RPBE gives Al self-diffusion along the coherent interface of Al(111) with Ti-terminated TiN(111) (matched at 1:1 surface cells, rotated by 0°, TiN strained by -5.6% and -5.6%) (remark: the same calculation in r2SCAN missed its lab check; an idealized interface; may depend on the cell's width) an Al self-interstitial atom formation energy of 2.73 eV.